| Formula | Case | Theory | Remark | Result |
|---|---|---|---|---|
| isolated neutral Mn–Pb atom pair | lowest of the calculated electronic states | scalar-relativistic r2SCAN | - | highest occupied orbital eigenvalue εH at 0.35 Å -2.32 eV; highest occupied orbital eigenvalue εH at 0.4 Å -2.78 eV; highest occupied orbital eigenvalue εH at 0.45 Å -3.57 eV; highest occupied orbital eigenvalue εH at 0.5 Å -4.98 eV; highest occupied orbital eigenvalue εH at 0.6 Å -4.75 eV; highest occupied orbital eigenvalue εH at 0.7 Å -4.38 eV |
| an isolated pair of neutral Ni and Tc atoms | lowest electronic state found | scalar-relativistic r2SCAN | - | highest occupied orbital eigenvalue εH at 0.7 Å -4.25 eV; highest occupied orbital eigenvalue εH at 0.8 Å -4.47 eV; highest occupied orbital eigenvalue εH at 0.9 Å -4.54 eV; highest occupied orbital eigenvalue εH at 1 Å -4.54 eV; highest occupied orbital eigenvalue εH at 1.1 Å -3.68 eV; highest occupied orbital eigenvalue εH at 1.2 Å -3.65 eV |
| isolated neutral Rb–Cs atom pair | lowest of the calculated electronic states | scalar-relativistic r2SCAN | - | highest occupied orbital eigenvalue εH at 0.8 Å -2.90 eV; highest occupied orbital eigenvalue εH at 0.9 Å -2.57 eV; highest occupied orbital eigenvalue εH at 1 Å -2.24 eV; highest occupied orbital eigenvalue εH at 1.1 Å -2.32 eV; highest occupied orbital eigenvalue εH at 1.2 Å -2.61 eV; highest occupied orbital eigenvalue εH at 1.3 Å -3.16 eV |
| isolated neutral Cr–Te atom pair | lowest of the calculated electronic states | scalar-relativistic r2SCAN | - | highest occupied orbital eigenvalue εH at 1.3 Å -4.93 eV; highest occupied orbital eigenvalue εH at 1.4 Å -4.66 eV; highest occupied orbital eigenvalue εH at 1.5 Å -4.44 eV; highest occupied orbital eigenvalue εH at 1.6 Å -4.28 eV; highest occupied orbital eigenvalue εH at 1.8 Å -4.24 eV; highest occupied orbital eigenvalue εH at 2 Å -4.37 eV |
| isolated neutral He–Fe atom pair | lowest of the calculated electronic states | scalar-relativistic r2SCAN | - | highest occupied orbital eigenvalue εH at 0.6 Å -5.45 eV; highest occupied orbital eigenvalue εH at 0.7 Å -5.52 eV; highest occupied orbital eigenvalue εH at 0.8 Å -4.86 eV; highest occupied orbital eigenvalue εH at 0.9 Å -4.60 eV; highest occupied orbital eigenvalue εH at 1 Å -4.39 eV; highest occupied orbital eigenvalue εH at 1.1 Å -4.23 eV |
| isolated neutral C–N atom pair | lowest of the calculated electronic states | scalar-relativistic r2SCAN | - | highest occupied orbital eigenvalue εH at 0.05 Å -4.26 eV; highest occupied orbital eigenvalue εH at 0.07 Å -5.05 eV; highest occupied orbital eigenvalue εH at 0.1 Å -4.85 eV; highest occupied orbital eigenvalue εH at 0.125 Å -4.48 eV; highest occupied orbital eigenvalue εH at 0.15 Å -3.91 eV; highest occupied orbital eigenvalue εH at 0.2 Å -3.26 eV |
| isolated neutral Be–Pt atom pair | lowest of the calculated electronic states | scalar-relativistic r2SCAN | - | highest occupied orbital eigenvalue εH at 1 Å -4.24 eV; highest occupied orbital eigenvalue εH at 1.1 Å -5.24 eV; highest occupied orbital eigenvalue εH at 1.2 Å -6.08 eV; highest occupied orbital eigenvalue εH at 1.3 Å -5.97 eV; highest occupied orbital eigenvalue εH at 1.4 Å -5.69 eV; highest occupied orbital eigenvalue εH at 1.5 Å -5.46 eV |
| atomic Ni (isolated, charge 0) | energetically lowest solution found without spin restriction | scalar-relativistic r2SCAN | depends on how its open shell is filled | highest occupied orbital energy -5.02 eV |
| isolated neutral Ga–Mo atom pair | lowest of the calculated electronic states | scalar-relativistic r2SCAN | - | highest occupied orbital eigenvalue εH at 1.3 Å -4.27 eV; highest occupied orbital eigenvalue εH at 1.4 Å -4.38 eV; highest occupied orbital eigenvalue εH at 1.5 Å -4.52 eV; highest occupied orbital eigenvalue εH at 1.6 Å -4.38 eV; highest occupied orbital eigenvalue εH at 1.8 Å -4.02 eV; highest occupied orbital eigenvalue εH at 2 Å -4.21 eV |
| isolated neutral Sb–Te atom pair | lowest of the calculated electronic states | scalar-relativistic r2SCAN | - | highest occupied orbital eigenvalue εH at 2.4 Å -4.49 eV |
| isolated neutral Sr–Te atom pair | lowest of the calculated electronic states | scalar-relativistic r2SCAN | - | highest occupied orbital eigenvalue εH at 2.2 Å -3.95 eV; highest occupied orbital eigenvalue εH at 2.4 Å -4.22 eV; highest occupied orbital eigenvalue εH at 2.6 Å -4.15 eV |
| an isolated pair of neutral O and Mg atoms | lowest electronic state found | scalar-relativistic r2SCAN | - | highest occupied orbital eigenvalue εH at 1.3 Å -5.19 eV; highest occupied orbital eigenvalue εH at 1.4 Å -5.42 eV; highest occupied orbital eigenvalue εH at 1.5 Å -5.62 eV |
| isolated neutral Nb–Cs atom pair | lowest of the calculated electronic states | scalar-relativistic r2SCAN | - | highest occupied orbital eigenvalue εH at 0.8 Å -3.77 eV; highest occupied orbital eigenvalue εH at 0.9 Å -3.20 eV; highest occupied orbital eigenvalue εH at 1 Å -3.71 eV; highest occupied orbital eigenvalue εH at 1.1 Å -3.91 eV; highest occupied orbital eigenvalue εH at 1.2 Å -4.46 eV; highest occupied orbital eigenvalue εH at 1.3 Å -4.50 eV |
| isolated neutral Na–In atom pair | lowest of the calculated electronic states | scalar-relativistic r2SCAN | - | highest occupied orbital eigenvalue εH at 1.8 Å -3.32 eV; highest occupied orbital eigenvalue εH at 2 Å -3.50 eV; highest occupied orbital eigenvalue εH at 2.2 Å -3.29 eV; highest occupied orbital eigenvalue εH at 2.4 Å -3.11 eV; highest occupied orbital eigenvalue εH at 2.6 Å -2.97 eV |
| an isolated pair of neutral S and Ba atoms | lowest electronic state found | scalar-relativistic r2SCAN | - | highest occupied orbital eigenvalue εH at 2 Å -3.45 eV; highest occupied orbital eigenvalue εH at 2.2 Å -3.79 eV |
| isolated neutral Pd–Hf atom pair | lowest of the calculated electronic states | scalar-relativistic r2SCAN | - | highest occupied orbital eigenvalue εH at 1.4 Å -3.30 eV; highest occupied orbital eigenvalue εH at 1.5 Å -3.32 eV; highest occupied orbital eigenvalue εH at 1.6 Å -3.36 eV; highest occupied orbital eigenvalue εH at 1.8 Å -3.50 eV; highest occupied orbital eigenvalue εH at 2 Å -3.66 eV; highest occupied orbital eigenvalue εH at 2.2 Å -3.75 eV |
| isolated neutral Ti–Os atom pair | lowest of the calculated electronic states | scalar-relativistic r2SCAN | - | highest occupied orbital eigenvalue εH at 1.3 Å -3.67 eV; highest occupied orbital eigenvalue εH at 1.4 Å -3.83 eV; highest occupied orbital eigenvalue εH at 1.5 Å -4.05 eV; highest occupied orbital eigenvalue εH at 1.6 Å -4.32 eV; highest occupied orbital eigenvalue εH at 1.8 Å -4.31 eV |
| isolated neutral Si–Ar atom pair | lowest of the calculated electronic states | scalar-relativistic r2SCAN | - | highest occupied orbital eigenvalue εH at 0.45 Å -6.42 eV; highest occupied orbital eigenvalue εH at 0.5 Å -6.23 eV; highest occupied orbital eigenvalue εH at 0.6 Å -5.12 eV; highest occupied orbital eigenvalue εH at 0.7 Å -3.41 eV; highest occupied orbital eigenvalue εH at 0.8 Å -2.22 eV; highest occupied orbital eigenvalue εH at 0.9 Å -3.14 eV |
| an isolated pair of neutral Cs and Hf atoms | lowest electronic state found | scalar-relativistic r2SCAN | - | highest occupied orbital eigenvalue εH at 0.9 Å -3.22 eV; highest occupied orbital eigenvalue εH at 1 Å -3.24 eV; highest occupied orbital eigenvalue εH at 1.1 Å -3.22 eV; highest occupied orbital eigenvalue εH at 1.2 Å -3.32 eV; highest occupied orbital eigenvalue εH at 1.3 Å -3.46 eV; highest occupied orbital eigenvalue εH at 1.4 Å -3.66 eV |
| isolated neutral Cl–Se atom pair | lowest of the calculated electronic states | scalar-relativistic r2SCAN | - | highest occupied orbital eigenvalue εH at 1.8 Å -5.11 eV; highest occupied orbital eigenvalue εH at 2 Å -5.60 eV |
| isolated neutral Ca–Zn atom pair | lowest of the calculated electronic states | scalar-relativistic r2SCAN | - | highest occupied orbital eigenvalue εH at 1.8 Å -2.66 eV; highest occupied orbital eigenvalue εH at 2 Å -3.38 eV; highest occupied orbital eigenvalue εH at 2.2 Å -3.17 eV; highest occupied orbital eigenvalue εH at 2.4 Å -2.96 eV; highest occupied orbital eigenvalue εH at 2.6 Å -3.37 eV; highest occupied orbital eigenvalue εH at 2.8 Å -3.45 eV |
| isolated neutral P–Ru atom pair | lowest of the calculated electronic states | scalar-relativistic r2SCAN | - | highest occupied orbital eigenvalue εH at 1.8 Å -4.44 eV; highest occupied orbital eigenvalue εH at 2 Å -4.44 eV |
| isolated neutral Ar–Ag atom pair | lowest of the calculated electronic states | scalar-relativistic r2SCAN | - | highest occupied orbital eigenvalue εH at 1.2 Å -3.64 eV; highest occupied orbital eigenvalue εH at 1.3 Å -3.67 eV; highest occupied orbital eigenvalue εH at 1.4 Å -3.69 eV; highest occupied orbital eigenvalue εH at 1.5 Å -3.72 eV; highest occupied orbital eigenvalue εH at 1.6 Å -3.74 eV; highest occupied orbital eigenvalue εH at 1.8 Å -3.81 eV |
| isolated neutral Se–Ir atom pair | lowest of the calculated electronic states | scalar-relativistic r2SCAN | - | highest occupied orbital eigenvalue εH at 0.8 Å -4.79 eV; highest occupied orbital eigenvalue εH at 0.9 Å -4.86 eV; highest occupied orbital eigenvalue εH at 1 Å -5.02 eV; highest occupied orbital eigenvalue εH at 1.1 Å -4.95 eV; highest occupied orbital eigenvalue εH at 1.2 Å -4.40 eV; highest occupied orbital eigenvalue εH at 1.3 Å -4.31 eV |